Compound & Symmetry & System & Functional & Remark & net μ_spin per cell [μB] & Largest local magnetic moment (spin contribution) [μB] \\
\hline
Al₂AsIn₂Sb₃ & Pmm2 & Ti_In (next to 4 Sb), with 25% titanium & HSE06 hybrid DFT & - & 1 & 0.940 \\
Bi₄Sb₂Te₉ & - & Ti_Sb in a sheet, 1 in every 4 substituted & r2SCAN meta-GGA & - & 1 & 0.845 \\
In5P2As3 & Cm & neutral As vacancy (site 1 of 3), 30-atom cell & DFT (PBEsol) & doubtful & 0.079 & 0.010 \\
ScAlO3 perovskite & Pnma & Hf substituting for Sc, 1 in 8 & DFT (PBE) & doubtful & 0.000 & 0.000 \\
MoSeTe₃W & P3m1 & Liᵢ×, supercell of 24 atoms & rev-vdW-DF2 & doubtful & 0.252 & 0.077 \\
Hf₃O₈Zr & I4̄2m & Hᵢ×, supercell of 24 atoms & mBJ & doubtful & 0.031 & 0.027 \\
BiCs₂F₆Na & P4/mmm & Biᵢ×, supercell of 30 atoms & PBE+D4 & doubtful: the moment doesn't fit the electron count, so bands are partly filled on this k-mesh & 2.333 & 1.847 \\
Cr₂O₄Zn & I4₁/amd & V_Cr×, supercell of 28 atoms & r2SCAN meta-GGA & - & 2.002 & 2.843 \\